Computed values

triclinic CsSrFe2Br8 [P-1, #2]; r2SCAN+U+rVV10; mean Bader charge (Cs): 0.88 e; mean Bader charge (Sr): 1.61 e; mean Bader charge (Fe): 1.32 e; mean Bader charge (Br): -0.64 e
orthorhombic Cs3NpSe4 [Cmmm, #65]; r2SCAN+rVV10; volume: 38.5 Å³ per atom
monoclinic La3SnTe2 [C2/c, #15]; r2SCAN+rVV10; states at the Fermi level per eV per atom of its element (La 5d): 0.52; states at the Fermi level per eV per atom of its element (La 4f): 0.094; states at the Fermi level per eV per atom of its element (Sn 5s): 0.003; states at the Fermi level per eV per atom of its element (Sn 5p): 0.16; states at the Fermi level per eV per atom of its element (Te 5s): 0.002; states at the Fermi level per eV per atom of its element (Te 5p): 0.051
tetragonal TaVFe2 [P4/mmm, #123]; r2SCAN meta-GGA; resistivity times mean free path along worst axis: 10.8 ×10⁻¹⁶ Ω m²; spin polarisation of current: 55 %